Simulation summary

DFT (r2SCAN) gives intermetallic La2Ag2Cu in C2/m a ρ_calc of 7.416 g/cc, a mean NN distance of 2.840 Å, a unit-cell edge length a of 10.74 Å, a unit cell dimension b of 4.454 Å, a cell length c of 11.49 Å and a lattice angle β of the conventional cell of 114.8 °.

DFT (r2SCAN) gives the lithium cobalt selenide LiCoSe2 in R-3m a ρ_calc of 5.527 g/cc, a mean NN distance of 2.491 Å, a unit-cell edge length a of 3.561 Å, a cell length c of 18.37 Å and a mean Co-site bond distance (CN = 6) of 2.410 Å.

DFT (PBEsol) predicts that BaZn2As2 in P-3m1 has a ρ_calc of 5.933 g/cc, a mean NN distance of 2.684 Å, a unit-cell edge length a of 4.246 Å, a cell length c of 7.490 Å and a mean As-site bond distance (CN = 4) of 2.555 Å.

DFT (r2SCAN) gives Ti3Mo5 in Pbam a ρ_calc of 8.150 g/cc, a mean NN distance of 2.667 Å, a unit-cell edge length a of 5.346 Å, a unit cell dimension b of 10.50 Å, a cell length c of 4.523 Å and a minimum Mo–neighbor distance d_min of 2.650 Å.

DFT (PBEsol) predicts that the niobium titanium bismuth antimonide Nb2Ti2BiSb in I4mm has a ρ_calc of 8.530 g/cc, a mean NN distance of 2.839 Å, a unit-cell edge length a of 4.188 Å, a cell length c of 13.59 Å and a mean Nb-site bond distance (CN = 5) of 2.844 Å.

HSE06+D3 predicts that CF5NS2 in P-1 has a ρ_calc of 2.199 g/cc and a mean NN distance of 1.492 Å.

DFT (PBEsol) predicts that the nickel cobalt titanium oxide NiCo2TiO6 in R3 has a ρ_calc of 5.914 g/cc, a mean NN distance of 1.896 Å, a unit-cell edge length a of 4.841 Å, a cell length c of 13.30 Å and a mean Co-site bond distance (CN = 6) of 1.923 Å.

DFT (r2SCAN) predicts that Rb2ScSbSe4 in P2/m has a ρ_calc of 4.621 g/cc, a mean NN distance of 2.945 Å, a unit-cell edge length a of 7.222 Å, a unit cell dimension b of 4.120 Å, a cell length c of 8.231 Å and a lattice angle β of the conventional cell of 106.5 °.

DFT (PBEsol) gives intermetallic Fe14MnCo in I4/mmm a ρ_calc of 8.556 g/cc, a mean NN distance of 2.413 Å, a unit-cell edge length a of 5.580 Å, a cell length c of 11.17 Å and a mean Mn-site bond distance (CN = 8) of 2.411 Å.

DFT (r2SCAN) predicts that Sn3Bi2Se3Te3 in C2/m has a ρ_calc of 6.733 g/cc, a mean NN distance of 2.984 Å, a unit-cell edge length a of 13.85 Å, a unit cell dimension b of 6.100 Å, a cell length c of 8.636 Å and a lattice angle β of the conventional cell of 109.6 °.

DFT (PBEsol) gives intermetallic YCd4 in Pmma a ρ_calc of 8.019 g/cc, a mean NN distance of 2.925 Å, a unit-cell edge length a of 4.896 Å, a unit cell dimension b of 3.418 Å and a cell length c of 13.33 Å.

DFT (PBEsol) predicts that intermetallic RhCo7 in Fm-3m ((001)-plane biaxial strain: +1.5%) has a ρ_calc of 9.681 g/cc, a mean NN distance of 2.487 Å, a smallest first-neighbour distance of rhodium of 2.487 Å, a longest Rh bond length in the first coordination shell of 2.528 Å and an out-of-plane strain ε⊥ for the (001) orientation of -1.777 %.